Formula	System	Functional	Isotropic ¹⁷O hyperfine coupling a [MHz]	Axial ¹⁷O hyperfine coupling b (A∥ = a + 2b) [MHz]	Quadrupole coupling eQVzz/h of ¹⁷O [MHz]	Field-gradient asymmetry η	Net spin on the atom (in its Voronoi cell) [electrons]	Net s spin on the atom (in its PAW sphere) [electrons]
wurtzite zinc oxide	Vac_Zn-Al_Zn associate, charge 0, spin 1/2, about C1 symmetry, nucleus: O with 4 Zn at 1.96 to 1.99 Å, 3.0 Å from the atom with the most spin	HSE06	-4.42	-5.77	-0.57	0.31	0.031	0.001